DFT results

1. orthorhombic Cu4La3Si4 [Immm], (1 1 2)-oriented surface: r2SCAN vacuum work function 3.45 eV
2. tetragonal Cu2HgTm2 [P4/mbm], (2 0 1)-oriented surface: the study of adsorption in HSE06+D4 (starting from r2SCAN's structures) adsorption energy ΔE_H calculated with HSE06+D4 -0.91 eV, adsorption energy ΔE_N calculated with HSE06+D4 -1.88 eV, HSE06-D4 adsorption energy of H relative to that of N 0.97 eV